Computed values

According to r²SCAN+rVV10, the reaction (O)2Sn(NMe2)2* + H2O → (O)2Sn(NMe2)(OH)* + HNMe2 (co-reactant's ligand exchange; following O-H* + Sn(NMe2)4 → O-Sn(NMe2)3* + HNMe2 and then O-H* + O-Sn(NMe2)3* → (O)2Sn(NMe2)2* + HNMe2; the grafted Sn is bonded to two O of the surface) on hydroxylated rutile SnO2(110) with 4.7 terminal OH and 4.7 bridging OH per nm² (1.29 nm² surface cell) (remark: this method missed its lab check on barriers; a lower path may exist; sensitive to the slab's thickness; the starting fragment isn't quite the equation's) has an activation barrier relative to the adsorbed state of 0.59 eV, an E_TS relative to separated reactants of -0.29 eV, a ΔE‡_rev (adsorbed products) of 0.90 eV and an overall barrier height, largest energy difference between any state and a later, higher one, counting desorption of 1.04 eV.
At the r²SCAN level, a cadmium-for-hafnium substitution in monoclinic HfO2 (in the q = -2 charge state) shows a mean Bader charge on 2 Hf atoms at 3.5 Å from the defect centre of 2.63 e, a Bader effective charge of an individual O atom at a distance of 3.6 Å from the defect center of -1.29 e and a Bader effective charge of an individual Hf atom at a distance of 3.9 Å from the defect center of 2.62 e.
At the r²SCAN level, an O atom (bonded to 3 Ga; 2.74 Å from the defect) at interstitial H (charge -1; as H on metal; nearest metals Ga at 1.6 Å, Ga at 1.9 Å, Ga at 2.8 Å, Ga at 2.9 Å and Ga at 2.9 Å) in a-Ga2O3 (remark: not checked against measurements; a learned potential made the glass; usually not the lowest form at this charge; without the cell's charged background, about 0.2 eV higher per unit of positive charge; with the core hole its sign may differ) shows an O 1s binding energy shift without final-state effects, relative to the O average in the defect-free film of -0.19 eV and an initial-state oxygen 1s core-electron binding energy minus that of the same atom without the defect of -0.05 eV.
At the rev-vdW-DF2 level, outward diffusion of H at the Pt(111) surface (the most weakly bound atom of an adsorbed layer of 14.8 H atoms/nm² (7 per cell), with the others left on the surface, from its most stable site up to 2.15 Å deep to that on the surface) (remark: not checked against measurements) shows an overall energy barrier without zero-point correction of 0.25 eV, a ZPE correction to E_a of 0.02 eV and a preexponential factor A at 300 °C of 7.6e+12 s⁻¹.
According to r²SCAN, an O atom (bonded to 2 In and 1 Ga; 2.58 Å from the defect) at an O vacancy holding one H (charge +1; as H on metal; the missing O was bonded to 3 In and 1 Zn; nearest metals Zn at 1.9 Å, In at 2.0 Å, In at 2.4 Å, In at 2.4 Å and Ga at 3.5 Å) in a-InGaZnO4 (remark: not checked against measurements; a learned potential made the glass; without the cell's charged background, about 0.2 eV higher per unit of positive charge; with the core hole its sign may differ) has an O 1s binding energy shift without final-state effects, relative to the O average in the defect-free film of 0.04 eV and an initial-state oxygen 1s core-electron binding energy minus that of the same atom without the defect of 0.41 eV.
According to ωB97X-D3(BJ), gaseous Ag(CO)⁺ (singlet, cation of: carbonylsilver) has an internuclear separation R(Ag–C) of 2.176 Å.
At the r²SCAN level, an O atom (bonded to 1 In and 2 Ga; 2.96 Å from the defect) at an O vacancy holding two H (charge +2; as one H on metal and a hydroxyl; the missing O was bonded to 1 In and 3 Ga; nearest metals Ga at 1.9 Å, Ga at 2.2 Å, Ga at 2.3 Å, In at 2.5 Å and Ga at 3.6 Å) in a-InGaO (In:Ga = 1:5) (remark: not checked against measurements; a learned potential made the glass; without the cell's charged background, about 0.2 eV higher per unit of positive charge; with the core hole its sign may differ) shows an O 1s binding energy shift without final-state effects, relative to the O average in the defect-free film of 0.96 eV and an initial-state oxygen 1s core-electron binding energy minus that of the same atom without the defect of 0.33 eV.
At the HSE level, a beryllium-for-silicon substitution in low quartz (SiO2) (charge -1, spin 1/2, about C1 symmetry, nucleus: O with 1 Si at 1.62 Å and 1 Be at 1.64 Å, 2.27 Å from the atom with the most spin) shows an integrated p spin density inside the atomic PAW sphere of 0.391 electrons.
At the r²SCAN+rVV10//rev-vdW-DF2 level, the reaction SiH2* → SiH* + H* on Ni(111) (remark: not checked against measurements) shows an energy of reaction with all species adsorbed separately of -0.24 eV.
At the ωB97M-V//ωB97X-D3(BJ) level, the gas-phase dissociation InHI2 → InHI + I (remark: not checked against measurements) shows a bond strength (BDE, 0 K) of 2.75 eV.
At the r²SCAN+rVV10 level, a free-standing (110) film of 12 cation layers cut from tetragonal (P42/nmc) Hf0.5Zr0.5O2 (indexed on a 3.6 × 3.6 × 5.2 Å cell, Hf and Zr in alternate planes, bare) (remark: not checked against measurements; it may have no barrier to the lower form; only metastable) shows a bond length averaged over cation layer 7 counting inward from the surface with the higher vacuum level E_vac of 2.147 Å, a bond length averaged over cation layer 8 counting inward from the surface with the higher vacuum level E_vac of 2.158 Å, a bond length averaged over cation layer 9 counting inward from the surface with the higher vacuum level E_vac of 2.146 Å, a bond length averaged over cation layer 10 counting inward from the surface with the higher vacuum level E_vac of 2.135 Å, a bond length averaged over cation layer 11 counting inward from the surface with the higher vacuum level E_vac of 2.119 Å and a bond length averaged over cation layer 12 counting inward from the surface with the higher vacuum level E_vac of 2.056 Å.
According to r²SCAN+rVV10//rev-vdW-DF2, the F-transfer step from adsorbed PFO to the Rh(211) surface, PFO* → PO* + F* (remark: not checked against measurements; the slab's lower magnetic state isn't used) has an energy of reaction with all species adsorbed separately of -0.43 eV.
According to transition-state theory on optB88-vdW//r²SCAN+rVV10, the reaction Hf(NMe2)4 → C8H23HfN4* + H* (by C-H scission; Hf(NMe2)4 = tetrakis(dimethylamido)hafnium) at a full inhibitor layer of butylamine (bound by BuNH2 → C4H10N* + ½ H2; 6.1 per nm²), less one molecule per cell, on clean W(110) (supercell area 1.48 nm², p_gas = 10 Pa) (remark: not checked against measurements; from a constrained structure, not a true saddle; with estimated vibrations) has an Arrhenius parameter E_a for the rate constant from the adsorbed state at 250 °C of 5.24 eV, a log10 k_fwd (k_fwd in s⁻¹, adsorbed reactant) at 250 °C of -42.0 and a log10 γ (γ = reaction probability per collision) at 250 °C of -54.2.
According to transition-state theory on r²SCAN+rVV10 (no better than guessing on published processes), the initial uptake of (cyclopentadienyl)tris(dimethylamido)hafnium after the inhibitor butanoic acid (100 Pa; a layer with a one-molecule gap in each cell wherever it stays) on clean (0001) surface of ruthenium in comparison with amorphous HfO2 bearing 6.7 OH per square nanometer (precursor pressure of 10 Pa) (remark: this method missed its lab check on sticking probabilities; first steps on ideal surfaces, not a film's selectivity; one patch of a glass that a learned potential made; this approach missed its lab check on selectivity; uptake on HfO2 is rough; uptake on Ru(0001) may be too low) has a log10 of the relative uptake rate on Ru(0001) versus HfO2 at 150 °C of -41.4 and a log10 of the relative uptake rate on Ru(0001) versus HfO2 at 250 °C of -33.9.
According to r²SCAN+rVV10, H2S on clean In0.5Ga0.5As(110) (adsorbed as the whole molecule, 0.69 per square nanometre) (remark: this method missed its lab check; the alloy is an ordered stand-in) has an energy of adsorption, negative when adsorption is favorable of -0.82 eV.
At the HSE06-D3(BJ)//r²SCAN+rVV10 level, the etch step (*Si)Si(OH)3 + H2O(g) → *SiH + Si(OH)4(g) (H2O breaking the last Si-Si back bond; once the site has reacted with 2 H2O) on Si0.5Ge0.5(100)-(2×1), with one H on each dimer atom (at the Si that starts bonded to O at 1.63, O at 1.64, O at 1.65 and Si at 2.36 Å, whose 2.36 Å bond breaks, 1.22 nm² cell) (remark: its k-points omit Γ, so the gap may be too wide; one random arrangement of the alloy) shows a theoretical initial thin-slab band gap including surface states of 2.19 eV, a highest occupied level of the slab relative to the vacuum level before reaction of -5.43 eV, an E_LUMO − E_vac of the slab before reaction of -3.24 eV and a theoretical electronic band gap of the thin slab in the transition structure, with surface states included of 1.83 eV.
At the detailed balance with unit sticking on RPBE//rev-vdW-DF2 level, HF(ads) on NiSi(111) with Ni/Si termination (remark: the same calculation in rev-vdW-DF2 missed its lab check on binding energies) shows a log10 of the rate constant for desorption in s⁻¹ at 200 °C of 13.5, a log10 of the rate constant for desorption in s⁻¹ at 300 °C of 13.5 and a log10 of the rate constant for desorption in s⁻¹ at 400 °C of 13.5.
According to r²SCAN + a Boltzmann size-effect model, Pt2Al3 (space group #164) ((10-11) single crystal, in-plane transport perpendicular to [-12-10], fully diffuse surface scattering (p = 0)) (remark: not checked against measurements; its bulk resistivity comes from a calculation that missed its lab check) has an electrical resistivity at T = 295 K for a square cross-section interconnect line with 5 nm width of 64.5 micro-ohm cm, an electrical resistivity at T = 295 K for a square cross-section interconnect line with 10 nm width of 36.1 micro-ohm cm and an electrical resistivity at T = 295 K for a square cross-section interconnect line with 20 nm width of 21.7 micro-ohm cm.
At the PBE0-D3(BJ)//ωB97X-D3(BJ) level, dissociative electron ionisation of an isolated TeOF molecule giving neutral TeF, O⁺ and 2 outgoing electrons (remark: not checked against measurements) shows a 0 K thermochemical limit for the reaction of 17.68 eV.
At the HSE level, Ru7B3 (space group P63mc) (r2SCAN structure) shows a product of bulk resistivity and electron mean free path for current along a, with constant mean free path of 20.3 ×10⁻¹⁶ Ω m², a c-axis ρ₀λ figure of merit in the constant-mean-free-path approximation of 11.2 ×10⁻¹⁶ Ω m² and a ρλ product (constant mean free path, from the direction-averaged conductivity) of 15.9 ×10⁻¹⁶ Ω m².
According to rev-vdW-DF2, MoF6 on H-precovered Mo(110) (5.3 H/nm²) (surface cell area 1.12 nm²) has a nearest surface Mo distance from adsorbate F of 2.08 Å and a length of the longest Mo-F bond within the adsorbed species of 2.16 Å.
According to r²SCAN+rVV10//rev-vdW-DF2, the elementary step C2H2* → 2CH* on the Ir(211) surface (remark: not checked against measurements) has an energy of reaction with all species adsorbed separately of -0.19 eV.
According to scalar-relativistic MP2, the He–Bi pair (neutral atoms, isolated) (lowest state identified, atoms colliding head-on, vs. initial relative kinetic energy) (remark: not checked against measurements) has a minimum interatomic separation R_min in a collision at 300 eV of 0.500 Å, a minimum interatomic separation R_min in a collision at 1000 eV of 0.3156 Å and a minimum interatomic separation R_min in a collision at 3000 eV of 0.1904 Å.
At the ωB97X-D3(BJ) level, gaseous VOCl⁻ (quartet, anion of: chlorooxovanadium) shows a mode 1 harmonic frequency (3 modes sorted low to high) of 116 cm⁻¹, a mode 2 harmonic frequency (3 modes sorted low to high) of 325 cm⁻¹ and a mode 3 harmonic frequency (3 modes sorted low to high) of 948 cm⁻¹.